* monoclinic Mo3ReSe4Te4 (Pm), -0.5% uniaxial strain parallel to [010]: r²SCAN+rVV10 DOS near EF (about ±0.4 eV) 0.257 states/eV per atom, strain energy Es 0.179 meV per atom, applied uniaxial stress (σ > 0 for tension) -0.619 GPa